Calculated properties

According to N12-SX, B2 NiHf (space group Pm-3m) (remark: doubtful: it includes the strain energy of another functional's geometry) has an energy relative to the P31m phase of 22.29 meV atom⁻¹.